Computed values

hybrid DFT (HSE06) run on La3Pd2Sn4(010) surface (space group C2/m, #12), thickness t = 4.7 Å finished: N(E) within ~0.2 eV of EF = 0.447 states/eV per atom
DFT (r2SCAN) run on BaAg2Al, (11-20)-oriented film, slab thickness of about 11 Å, indexed in the ordered cell, Ag atoms nearest the surface replaced with Li finished: N(E) within ~0.2 eV of EF = 0.799 states/eV per atom
hybrid DFT (HSE06) run on TiNbMo4Ru2 (space group R-3m), (10-10) surface, 3.8 Å film finished: N(E) within ~0.2 eV of EF = 0.542 states/eV per atom
DFT (r2SCAN) run on Sc5AuAl4(101) surface (space group P4/mmm, #123), thickness t = 9.9 Å finished: N(E) within ~0.2 eV of EF = 0.717 states/eV per atom
OFR2 run on Ba2ScO4 (space group I4/mmm) finished: N(E) within ~0.2 eV of EF = 1.173 states/eV per atom
r2SCAN+SOC run on MnRhTe (space group F-43m, #216) finished: N(E) within ~0.2 eV of EF = 0.396 states/eV per atom, maximum local spin moment = 4.005 μB, largest absolute orbital contribution to an atom's magnetic moment = 0.022 μB
HSE12s run on WTiSi2C4 (space group P3m1, #156) finished: N(E) within ~0.2 eV of EF = 0.244 states/eV per atom
HSE06+D3(BJ) run on TaWMoSe6 (space group Cm) finished: N(E) within ~0.2 eV of EF = 0.290 states/eV per atom
DFT-PBEsol run on Pt3Cu (space group R-3m), (11-20) surface, 5.4 Å film finished: N(E) within ~0.2 eV of EF = 1.598 states/eV per atom
r2SCAN+SOC run on HfZr4CN4(010) surface (space group Imm2, #44), thickness t = 9.1 Å finished: N(E) within ~0.2 eV of EF = 0.309 states/eV per atom
DFT-PBEsol run on NiCu5 (space group C2/m, #12) finished: N(E) within ~0.2 eV of EF = 0.439 states/eV per atom
HSE03 run on Mg4AgIn5(110) surface (space group P4/mmm, #123), thickness t = 4.5 Å (remark: doubtful) finished: N(E) within ~0.2 eV of EF = 0.427 states/eV per atom
vdW-DF-C09 run on HfNb2Ga2(100) surface (space group P4/mbm, #127), thickness t = 7.0 Å finished: N(E) within ~0.2 eV of EF = 1.205 states/eV per atom
vdW-DF-C09 run on HfPt2Si2(100) surface (space group I4/mmm, #139), thickness t = 7.9 Å finished: N(E) within ~0.2 eV of EF = 0.472 states/eV per atom
optPBE-vdW run on Nb2GaN (space group P63/mmc), (10-10) surface, 10.8 Å film finished: N(E) within ~0.2 eV of EF = 0.565 states/eV per atom
LDA+SOC run on InSe, (001) film, about 9 Å thick, with Al for the outermost In finished: N(E) within ~0.2 eV of EF = 0.510 states/eV per atom
hybrid DFT (HSE06) run on LaYGa2 (space group P4/mmm), (110) surface, 20.5 Å film finished: N(E) within ~0.2 eV of EF = 0.401 states/eV per atom
hybrid DFT (HSE06) run on TaV5C4, (100)-oriented film, slab thickness of about 12 Å, indexed in the ordered cell, V atoms nearest the surface replaced with Nb finished: N(E) within ~0.2 eV of EF = 0.350 states/eV per atom
DFT-PBEsol run on WMoIrAg, (001)-oriented film, slab thickness of about 10 Å, indexed in the ordered cell, Mo atoms nearest the surface replaced with Nb finished: N(E) within ~0.2 eV of EF = 0.726 states/eV per atom
DFT-PBEsol run on SrNiAl2(11-20) surface (space group R-3m, #166), thickness t = 8.3 Å finished: N(E) within ~0.2 eV of EF = 0.766 states/eV per atom
HISS run on Ni2HfGe2(100) surface (space group I4/mmm, #139), thickness t = 3.8 Å finished: N(E) within ~0.2 eV of EF = 0.398 states/eV per atom
optPBE-vdW run on Mg2FeGa3(010) surface (space group Cmcm, #63), thickness t = 8.5 Å finished: N(E) within ~0.2 eV of EF = 0.587 states/eV per atom, maximum local spin moment = 2.168 μB
hybrid DFT (HSE06) run on Zr3IrGa5(10-10) surface (space group P-62m, #189), thickness t = 17.2 Å finished: N(E) within ~0.2 eV of EF = 0.233 states/eV per atom
DFT (LDA) run on Co5Se8(001) surface (space group F-43m, #216), thickness t = 4.8 Å finished: N(E) within ~0.2 eV of EF = 0.683 states/eV per atom